Computed values

We ran r2SCAN meta-GGA on a chemically disordered alloy of Ba2Mg0.25Zn0.75TeO6 (space group Fm-3m, no. 225) and found that its formation enthalpy is -2.29 eV atom⁻¹.
When the (100) surface of In3AlP4 (space group P-43m) (ending in half a plane of In over 2 P, from the bulk band edges) is calculated with HSE06 hybrid DFT, the ionization potential (IP) is 5.22 eV.
We ran r²SCAN+rVV10 on the (20-1) surface of Au2TiTe3 (space group C2/m) (ending in Te over Te and TiTe) and found that its E_surf is 0.27 J/m².
When a holmium vacancy defect (v_Ho) in monoclinic Ho2Si4CN6 (space group P21/c, no. 14) (4e Wyckoff site, (x, y, z) = (0.17, 0.07, 0.91)) is calculated with r²SCAN with HSE06 band edges, the emission linewidth at room temperature for electron capture by the -2 charge state is 0.57 eV.